Simulation summary

| Crystal | Symmetry | measured | Method | Remark | Result |
|---|---|---|---|---|---|
| copper antimony ditelluride (CuSbTe$_{2}$) | P-4m2 | CuSbTe2 (phase not stated): Debye temperature = 175 K | SevenNet-0 (machine-learned potential) | - | elastic stiffness constant C$_{44}$ 2.15 GPa; ν$_{H}$ 0.454; polycrystalline longitudinal elastic wave velocity v$_{l}$ 2.926 km/s; aggregate shear-wave velocity V$_{S}$ 0.854 km/s; Debye temperature Θ$_{D}$ from the average sound velocity 90.26 K |
| HgCdC2O6 | R-3 | - | MACE-MPA-0 (machine-learned potential) | - | elastic stiffness constant C$_{44}$ 14.71 GPa; ν$_{H}$ 0.392; polycrystalline longitudinal elastic wave velocity v$_{l}$ 4.266 km/s; aggregate shear-wave velocity V$_{S}$ 1.795 km/s; Debye temperature Θ$_{D}$ from the average sound velocity 260.7 K |
| ZnHgSeTe | R3m | - | PET-OMat-S (machine-learned potential) | - | elastic stiffness constant C$_{44}$ 15.48 GPa; ν$_{H}$ 0.321; polycrystalline longitudinal elastic wave velocity v$_{l}$ 3.110 km/s; aggregate shear-wave velocity V$_{S}$ 1.597 km/s; Debye temperature Θ$_{D}$ from the average sound velocity 171.1 K |
| HgBe$_{3}$S$_{2}$Te$_{2}$ | P3m1 | - | PET-OMat-S (machine-learned potential) | - | elastic stiffness constant C$_{44}$ 27.65 GPa |
| ordered RbI$_{0.5}$Br$_{0.5}$ | P4/mmm | - | SevenNet-0 (machine-learned potential) | - | elastic stiffness constant C$_{44}$ 3.26 GPa |
| BaSnP$_{2}$O$_{8}$ | P-3m1 | - | PET-OMat-S (machine-learned potential) | - | elastic stiffness constant C$_{44}$ 35.49 GPa |
| CoCu$_{3}$AgCd$_{3}$ | P4mm | - | PET-OMat-S (machine-learned potential) | not the ground state | elastic stiffness constant C$_{44}$ 47.19 GPa |
| ordered RuGe$_{0.25}$Si$_{0.75}$ | R3 | - | MACE-MPA-0 (machine-learned potential) | - | elastic stiffness constant C$_{44}$ 97.11 GPa |
| Y$_{4}$GaN$_{5}$ | R-3m | - | MACE-MPA-0 (machine-learned potential) | - | elastic stiffness constant C$_{44}$ 71.74 GPa; ν$_{H}$ 0.314; polycrystalline longitudinal elastic wave velocity v$_{l}$ 6.366 km/s; aggregate shear-wave velocity V$_{S}$ 3.317 km/s; Debye temperature Θ$_{D}$ from the average sound velocity 461.4 K |
| Sc$_{5}$Al$_{2}$N$_{7}$ | R-3m | - | PET-OMAD-S+D3(BJ) (machine-learned potential) | - | elastic stiffness constant C$_{44}$ 153.1 GPa |
| CuNi$_{2}$O$_{4}$ | Fd-3m | - | GGA-PBEsol | - | elastic stiffness constant C$_{44}$ 65.92 GPa; maximum local spin moment 0.333 μ_B; ν$_{H}$ 0.399; polycrystalline longitudinal elastic wave velocity v$_{l}$ 6.580 km/s; aggregate shear-wave velocity V$_{S}$ 2.703 km/s; Debye temperature Θ$_{D}$ from the average sound velocity 431.5 K |
| CoPdNi$_{2}$ | I-4m2 | - | EAM (force field) | - | elastic stiffness constant C$_{44}$ 86.33 GPa; ν$_{H}$ 0.341; polycrystalline longitudinal elastic wave velocity v$_{l}$ 4.936 km/s; aggregate shear-wave velocity V$_{S}$ 2.423 km/s; Debye temperature Θ$_{D}$ from the average sound velocity 352.8 K |
| zinc-blende copper(I) bromide | - | C44 = 14.7 GPa, longitudinal speed of sound = 3.33 km/s (single crystal, low temperature, resonant Brillouin scattering), Debye temperature = 207 K (300 K) | PBE+U | - | elastic stiffness constant C$_{44}$ 17.29 GPa; ν$_{H}$ 0.355; polycrystalline longitudinal elastic wave velocity v$_{l}$ 3.225 km/s; aggregate shear-wave velocity V$_{S}$ 1.528 km/s; Debye temperature Θ$_{D}$ from the average sound velocity 177.7 K |
| ScBi$_{2}$FeO$_{6}$ | R3 | - | CHGNet 0.3.0 (machine-learned potential) | - | elastic stiffness constant C$_{44}$ 38.48 GPa; ν$_{H}$ 0.303; polycrystalline longitudinal elastic wave velocity v$_{l}$ 4.235 km/s; aggregate shear-wave velocity V$_{S}$ 2.250 km/s; Debye temperature Θ$_{D}$ from the average sound velocity 314.8 K |
| Mg$_{2}$ZrSiO$_{6}$ | R3 | - | SevenNet-0 (machine-learned potential) | - | elastic stiffness constant C$_{44}$ 69.77 GPa; ν$_{H}$ 0.266; polycrystalline longitudinal elastic wave velocity v$_{l}$ 7.666 km/s; aggregate shear-wave velocity V$_{S}$ 4.332 km/s; Debye temperature Θ$_{D}$ from the average sound velocity 658.2 K |
| BaSrRuO4 | I4mm | - | SevenNet-0 (machine-learned potential) | - | elastic stiffness constant C$_{44}$ 37.37 GPa |
| YSc$_{2}$GaN$_{4}$ | I4/mmm | - | MACE-MPA-0 (machine-learned potential) | - | elastic stiffness constant C$_{44}$ 114.2 GPa |
| Pb$_{2}$SnTiO$_{6}$ | P4mm | - | GGA-PBE | - | elastic stiffness constant C$_{44}$ 17.31 GPa; ν$_{H}$ 0.315; polycrystalline longitudinal elastic wave velocity v$_{l}$ 3.800 km/s; aggregate shear-wave velocity V$_{S}$ 1.973 km/s; Debye temperature Θ$_{D}$ from the average sound velocity 268.2 K; reciprocal of the direction-averaged inverse hole effective mass 0.705 m0 |
| ordered Hg$_{0.2}$Zn$_{0.8}$S | I-4m2 | - | Stillinger-Weber (force field) | - | elastic stiffness constant C$_{44}$ 21.98 GPa; ν$_{H}$ 0.373; polycrystalline longitudinal elastic wave velocity v$_{l}$ 4.535 km/s; aggregate shear-wave velocity V$_{S}$ 2.040 km/s; Debye temperature Θ$_{D}$ from the average sound velocity 249.2 K |
| fluorite-type PtSn$_{2}$ | Fm-3m | - | GGA-PBEsol | - | elastic stiffness constant C$_{44}$ 23.18 GPa; ν$_{H}$ 0.386; polycrystalline longitudinal elastic wave velocity v$_{l}$ 3.655 km/s; aggregate shear-wave velocity V$_{S}$ 1.574 km/s; Debye temperature Θ$_{D}$ from the average sound velocity 187.9 K |
| Sc2AlGaP4 | P3m1 | - | MACE-MPA-0 (machine-learned potential) | - | elastic stiffness constant C$_{44}$ 14.29 GPa; ν$_{H}$ 0.358; polycrystalline longitudinal elastic wave velocity v$_{l}$ 5.884 km/s; aggregate shear-wave velocity V$_{S}$ 2.769 km/s; Debye temperature Θ$_{D}$ from the average sound velocity 323.5 K |
| LiAgS | P4/nmm | - | MACE-MPA-0 (machine-learned potential) | - | elastic stiffness constant C$_{44}$ 3.83 GPa; ν$_{H}$ 0.417; polycrystalline longitudinal elastic wave velocity v$_{l}$ 3.643 km/s; aggregate shear-wave velocity V$_{S}$ 1.373 km/s; Debye temperature Θ$_{D}$ from the average sound velocity 182.3 K |
| VFePd$_{3}$Ni$_{3}$ | P-4m2 | - | SevenNet-l3i5 (machine-learned potential) | - | elastic stiffness constant C$_{44}$ 79.07 GPa; ν$_{H}$ 0.329; polycrystalline longitudinal elastic wave velocity v$_{l}$ 4.978 km/s; aggregate shear-wave velocity V$_{S}$ 2.511 km/s; Debye temperature Θ$_{D}$ from the average sound velocity 357.7 K |
| ordered InSb$_{0.5}$P$_{0.5}$ | P-4m2 | - | GGA-PBE | doubtful | elastic stiffness constant C$_{44}$ 29.15 GPa; ν$_{H}$ 0.304; empirically predicted hardness H$_{V}$ 3.128 GPa; polycrystalline longitudinal elastic wave velocity v$_{l}$ 3.801 km/s; aggregate shear-wave velocity V$_{S}$ 2.018 km/s; Debye temperature Θ$_{D}$ from the average sound velocity 213.3 K |